Computed values

Ti2FePt (space group P4/mmm), (110) surface, 10.1 Å film by mBEEF => electron work function 4.4 eV
Pb5S3Se2 (space group Fmmm), Te substituting for S (site 1 of 2), 1 in 9 by r2SCAN-L => theoretical maximum gap around the Fermi energy 0.615 eV, theoretical E$_{LUMO}$ − E$_{HOMO}$ 0.615 eV
Y4Ir2Pd (space group C2/m) by DFT (PBEsol) => volume 22 Å³ per atom
W$_{3}$Cr (space group Fm-3m, no. 225) by DFT (r2SCAN) => average DOS within approximately ±0.4 eV of the Fermi level 0.508 states/eV per atom